Formula & Symmetry & System & Method & Remark & Result \\
\hline
monoclinic HfO$_2$ & - & Ni$_\text{i}$ defect, net spin 1 μB at charge -1 and 0 μB at charge -2 & DD-r2SCAN & one charge is never the lowest (negative U); a lower electronic state was found; one vibration describes it poorly; such values missed their lab check & Huang–Rhys factor in charge state -1, starting from the geometry of charge state -2 58; effective phonon energy at charge -1, -1/-2 configuration coordinate 29 meV; Huang–Rhys factor in charge state -2, starting from the geometry of charge state -1 54; effective phonon energy at charge -2, -1/-2 configuration coordinate 23 meV \\
zinc-blende ZnSe & F-43m & vacancy of Se, net spin 0 μB at charge +2 and 1 μB at charge +1 & HSE06 & one charge is never the lowest (negative U); one vibration describes it poorly; from an extrapolated curve; such values missed their lab check & Huang–Rhys factor in charge state +1, starting from the geometry of charge state +2 67 \\
α-quartz SiO$_2$ & P3$_2$21 & Hf$_\text{Si}$-Na$_\text{i}$ associate, net spin 1 μB at charge 0 and 0 μB at charge -1 & HSE06 & one charge is never the lowest (negative U); a lower electronic state was found; one vibration describes it poorly; such values missed their lab check & Huang–Rhys factor in charge state 0, starting from the geometry of charge state -1 75; effective phonon energy at charge 0, 0/-1 configuration coordinate 36 meV; Huang–Rhys factor in charge state -1, starting from the geometry of charge state 0 81; effective phonon energy at charge -1, 0/-1 configuration coordinate 32 meV; 0 K emission peak width (FWHM) for capture of a VBM hole by the -1 charge state 0.52 eV \\
beta-Si3N4 & P63/m & C on Si's site, net spin 1 μB at charge +1 and 0 μB at charge 0 & HISS & one vibration describes it poorly; from an extrapolated curve; such values missed their lab check & Huang–Rhys factor in charge state +1, starting from the geometry of charge state 0 32 \\
theta-Al2O3 & C2/m & vacancy of Al, on the Al site with 4 O neighbours at a mean 1.77 Å, net spin 2 μB at charge +1 and 3 μB at charge 0 & HISS & the spin is unsure; one vibration describes it poorly; such values missed their lab check & Huang–Rhys factor in charge state +1, starting from the geometry of charge state 0 13; effective phonon energy at charge +1, +1/0 configuration coordinate 168 meV; effective phonon energy at charge 0, +1/0 configuration coordinate 47 meV \\
wurtzite GaN & - & F$_\text{N}$-H$_\text{i}$ associate, net spin 0 μB at charge +3 and 1 μB at charge +2 & HSE06 & one charge is never the lowest (negative U); the pair isn't bound at some charges; one vibration describes it poorly; from an extrapolated curve; such values missed their lab check & Huang–Rhys factor in charge state +2, starting from the geometry of charge state +3 27 \\
wurtzite BeO & P63mc & B on Be's site, net spin 0 μB at charge -1 and 1 μB at charge -2 & DD-r2SCAN & it has rearranged away from the named sites; one charge is never the lowest (negative U); one vibration describes it poorly; from an extrapolated curve; such values missed their lab check & Huang–Rhys factor in charge state -2, starting from the geometry of charge state -1 78 \\
bixbyite In2O3 & Ia-3 & Ga on In's site next to a vacancy of In, on the In site with 6 O neighbours at a mean 2.19 Å and the In site with 6 O neighbours at a mean 2.19 Å, net spin 0 μB at charge -1 and 1 μB at charge -2, in a metastable form at charge -1 & DD-r2SCAN & a lower electronic state was found; one charge is never the lowest (negative U); one vibration describes it poorly; from an extrapolated curve; such values missed their lab check & Huang–Rhys factor in charge state -2, starting from the geometry of charge state -1 140 \\
B4 ZnO & - & P$_\text{O}$ defect, net spin 0 μB at charge +1 and 1 μB at charge 0 & HISS & one charge is never the lowest (negative U); a lower electronic state was found; one vibration describes it poorly; such values missed their lab check & Huang–Rhys factor in charge state +1, starting from the geometry of charge state 0 29; effective phonon energy at charge +1, +1/0 configuration coordinate 45 meV; effective phonon energy at charge 0, +1/0 configuration coordinate 33 meV \\
C-type Y$_2$O$_3$ & - & Sb$_\text{Y}$ defect, on the Y site with 6 O neighbours at a mean 2.28 Å, net spin 0 μB at charge -2 and 1 μB at charge -3 & HSE06 & it has rearranged away from the named sites; one charge is never the lowest (negative U); one vibration describes it poorly; such values missed their lab check & Huang–Rhys factor in charge state -2, starting from the geometry of charge state -3 96; effective phonon energy at charge -2, -2/-3 configuration coordinate 18 meV; effective phonon energy at charge -3, -2/-3 configuration coordinate 17 meV \\
hafnium zirconium oxide HfZrO$_4$ & Pc & N$_\text{i}$ defect, net spin 0 μB at charge +3 and 1 μB at charge +2, in a metastable form at charge +2 & r²SCAN & one vibration describes it poorly; from an extrapolated curve; such values missed their lab check & Huang–Rhys factor in charge state +2, starting from the geometry of charge state +3 110 \\
β-Ga$_2$O$_3$ & C2/m & Au$_\text{Ga}$ defect, on the Ga site with 6 O neighbours at a mean 2.00 Å, net spin 1 μB at charge -1 and 0 μB at charge -2 & HSE06 & it has rearranged away from the named sites; a lower electronic state was found; one vibration describes it poorly; such values missed their lab check & Huang–Rhys factor in charge state -1, starting from the geometry of charge state -2 110; effective phonon energy at charge -1, -1/-2 configuration coordinate 12 meV; Huang–Rhys factor in charge state -2, starting from the geometry of charge state -1 130; effective phonon energy at charge -2, -1/-2 configuration coordinate 13 meV \\
hexagonal La2O3 & P-3m1 & interstitial O, net spin 0 μB at charge +2 and 1 μB at charge +1, in a metastable form at charge +1 & HISS & one charge is never the lowest (negative U); one vibration describes it poorly; from an extrapolated curve; such values missed their lab check & Huang–Rhys factor in charge state +2, starting from the geometry of charge state +1 47; Huang–Rhys factor in charge state +1, starting from the geometry of charge state +2 200 \\
zinc-blende InP & F-43m & interstitial P, net spin 0 μB at charge +1 and 1 μB at charge 0 & HSE06 & one vibration describes it poorly; such values missed their lab check & Huang–Rhys factor in charge state +1, starting from the geometry of charge state 0 56; effective phonon energy at charge +1, +1/0 configuration coordinate 14 meV; effective phonon energy at charge 0, +1/0 configuration coordinate 13 meV \\
cubic ZnTe & - & Cl$_\text{Te}$ defect, net spin 1 μB at charge 0 and 0 μB at charge -1 & HSE06 & one charge is never the lowest (negative U); one vibration describes it poorly; such values missed their lab check & Huang–Rhys factor in charge state 0, starting from the geometry of charge state -1 55; effective phonon energy at charge 0, 0/-1 configuration coordinate 10 meV; effective phonon energy at charge -1, 0/-1 configuration coordinate 20 meV; 0 K emission peak width (FWHM) for capture of a VBM hole by the -1 charge state 0.15 eV \\
diamond cubic Si & Fd$\bar{3}$m & C$_\text{Si}$-Na$_\text{i}$ associate, net spin 0 μB at charge +1 and 1 μB at charge 0 & HISS & one charge is never the lowest (negative U); the pair isn't bound at some charges; one vibration describes it poorly; such values missed their lab check & Huang–Rhys factor in charge state +1, starting from the geometry of charge state 0 28; effective phonon energy at charge +1, +1/0 configuration coordinate 41 meV; effective phonon energy at charge 0, +1/0 configuration coordinate 18 meV \\